DFT results

r²SCAN predicts that NbMo in Pm-3m has a ΔHf of -0.13 eV per atom.
HSE06 predicts that BeZnSi2P4 in I-4 has a ΔHf of -0.41 eV per atom.